First-principles data

* a-InGaZnO$_{4}$ obtained at a quenching rate of 3 K ps⁻¹, In atom (bonded to 6 O; 3.87 Å from the defect) at an O vacancy (charge 0; the missing O was bonded to 1 In, 1 Ga and 2 Zn; nearest metals In at 1.5 Å, Ga at 1.8 Å, Zn at 2.2 Å, Zn at 2.7 Å and Ga at 3.5 Å): r2SCAN meta-GGA (remark: not checked against measurements; a learned potential made the glass; includes a lasting rearrangement of the glass; with the core hole its sign may differ) initial-state ΔBE(In 1s) vs. the In mean in the defect-free film 0.01 eV, In 1s BE shift (initial state only, same atom, defective minus pristine) 0.03 eV